{"formula": "Ca3Pt4Ga4", "sg": "I-42m, no. 121", "case": "mercury on the gallium site (HgGa), substitution level 1/12", "xc": "SG4", "remark": "doubtful: it includes the strain energy of another functional's geometry", "substitution energy [eV]": 1.2}
{"formula": "RuCd2C6N6", "sg": "P-31m, no. 162", "case": "phosphorus on the nitrogen site (PN), substitution level 1/18", "xc": "DFT-HSE06", "substitution energy [eV]": 2.7}
{"formula": "tungstenite (tungsten disulphide)", "sg": "P63/mmc, no. 194", "case": "tin on the tungsten site (SnW), substitution level 1/8", "xc": "HSE06+D3(BJ)", "remark": "doubtful: it includes the strain energy of another functional's geometry", "substitution energy [eV]": 5.8}
{"formula": "Ta4GaP", "sg": "P4/mcc, no. 124", "case": "lead on the gallium site (PbGa), substitution level 1/4", "xc": "DFT-PBEsol", "substitution energy [eV]": 3.1}